r2SCAN gives an O atom (bonded to 2 In and 1 Ga; 3.58 Å from the defect) at interstitial H (charge -1; as a hydroxyl; nearest metals Ga at 2.5 Å, Ga at 2.7 Å, In at 2.8 Å, Ga at 3.2 Å and Zn at 3.2 Å) in amorphous InGaZnO₄ (remark: not checked against measurements; a learned potential made the glass; it may ionize in a larger cell; metals trap two of the electrons, and in HSE06 such forms are almost never as stable as charge +1; includes a lasting rearrangement of the glass; without the cell's charged background, about 0.2 eV higher per unit of positive charge; with the core hole its sign may differ) an O 1s XPS binding energy shift (initial-state approximation) referenced to the mean of all O sites in the defect-free film of -0.38 eV and an initial-state O 1s core-level binding energy shift relative to the same atom in the defect-free structure of -0.02 eV.